{"formula": "amorphous InGaZnO4 (cooled at 3 K/ps)", "case": "O atom (bonded to 1 In and 2 Ga; 3.04 Å from the defect) at an O vacancy (charge 0; the missing O was bonded to 3 In and 1 Zn; nearest metals In at 1.4 Å, In at 2.0 Å, In at 2.7 Å, Zn at 2.7 Å and Ga at 3.1 Å)", "xc": "HSE06 on r2SCAN geometries", "remark": "such values missed their lab check; a learned potential made the glass; it may ionize in a larger cell", "quadrupole coupling C_Q of ¹⁷O [MHz]": 5.93}